ordered Hf₀.₅Zr₁.₅Cu in P2/m, +4.5% shear, axes [001] and [010]
functional: DFT (r2SCAN)
density of states within about 0.4 eV of the Fermi energy: 0.617 states/eV per atom

ordered Ta₀.₅Nb₀.₅MoCo₆ in P-6m2, +1% biaxial strain parallel to (0001), zero out-of-plane strain
functional: DFT (PBE)
density of states within about 0.4 eV of the Fermi energy: 0.948 states/eV per atom
spin polarization near the Fermi level: -13.04 %
highest spin moment of any atom: 0.478 μ_B
strain energy per atom: 3.695 meV per atom
mean in-plane stress (negative in compression): 5.466 GPa

Ta₅N₆ in P6₃/mcm, +1.5% equibiaxial strain in (10-10)
functional: DFT (PBEsol)
density of states within about 0.4 eV of the Fermi energy: 0.278 states/eV per atom
strain energy per atom: 9.109 meV per atom
mean in-plane stress (negative in compression): 8.955 GPa

ordered Ta₀.₅Nb₀.₅O₂ in Pmmm, +1% strain applied along the [010] axis
functional: DFT (PBEsol)
density of states within about 0.4 eV of the Fermi energy: 0.419 states/eV per atom
strain energy per atom: 1.563 meV per atom
σ_uniaxial (tensile > 0): 4.691 GPa

AlTaO₄ in P-6m2
functional: PBE+D3(BJ)
remark: doubtful
density of states within about 0.4 eV of the Fermi energy: 0.682 states/eV per atom

CaHfPd₁₀ in P6/mmm
functional: WC
density of states within about 0.4 eV of the Fermi energy: 0.751 states/eV per atom

ZrMo3N4 in P-3m1, P3m1 order with 12% unlike pairs
functional: AM05
density of states within about 0.4 eV of the Fermi energy: 0.403 states/eV per atom

Fe₂PtNi₉ in P4/mmm
functional: TPSS
density of states within about 0.4 eV of the Fermi energy: 0.961 states/eV per atom
spin polarization near the Fermi level: -53.98 %
highest spin moment of any atom: 2.987 μ_B